Computed values

SiO2 on Si0.5Ge0.5(001) strained to Si, Si dangling bond (backed by two Si and one Ge, a centre of the Pb family) near the interface, 0.9 Å into the Si0.5Ge0.5 from interface 1, total charge 0, reaction: Si-H + H2O → Si-OH + H2
functional: HSE06
remark: one path at one site in one model; the reactants have a lower arrangement; not checked against measurements
ΔE‡ (forward): 1.41 eV
reaction energy: -0.41 eV